crystal & symmetry & case & theory & remark & result & experiment \\
\hline
Li4Cl3Br & Pm-3m & - & PET-OMat-S (machine-learned potential) & - & cell volume per atom 18 Å3/atom & - \\
In5P2As3 & R3m & - & r2SCAN meta-GGA & - & E_f -0.4 eV/atom & - \\
HfSiO4 & I41/amd & +2% biaxial strain in the (110) plane, other dimensions held & GGA-PBEsol & - & lowest optical phonon frequency at Γ (imaginary shown as negative) 137.2 cm^-1 & - \\
Be2SSe & I-42d & - & GGA-PBEsol & - & calculated band gap 2.6 eV & - \\
Ir4Fe & R-3m & - & r2SCAN meta-GGA & - & lowest optical phonon frequency at Γ (imaginary shown as negative) 60.21 cm^-1 & - \\
KNaRbIrH6 & F-43m & - & RPA@r2SCAN & - & E_f -0.3 eV/atom & - \\
HfSe3 & P21/m & -1.5% biaxial strain in the (001) plane, other dimensions held & DFT-LDA & - & calculated band gap 0.0 eV & unstrained HfSe3 (ZrSe3 type, P21/m): optical gap = 1.02 eV (diffuse reflectance spectroscopy) \\
MgGeAs2 & Pna21 & - & r2SCAN meta-GGA & without LO-TO splitting & maximum zone-center phonon frequency (no LO-TO splitting) 296 cm^-1 & - \\
SrLuAgSe3 & Cmcm & - & HSE12+SOC & - & calculated band gap 2.4 eV & - \\
barium peroxide & Cmcm & - & HSE06+BSE & - & E_b (lowest direct exciton) 1.756 eV; n(589 nm) with excitonic effects 1.892 & BaO2 (I4/mmm): refractive index = 1.775 (at 589 nm, middle principal value) \\
Al4In3P3As4 & R3m & - & GGA-PBEsol & - & calculated band gap 0.8 eV & - \\
AlBN2 & Pm & +2% axial strain in the [100] direction & r2SCAN+rVV10 & - & strain energy E_s 2.645 meV/atom; uniaxial stress (tension positive) 4.417 GPa & - \\